When Eu3MgSi2O8 (C2/c) is calculated with r2SCAN, the degree of cancellation of the positive thermal expansivity contribution by negative-γ phonon modes at T = 300 K (r2SCAN meta-GGA) is 0.0 %.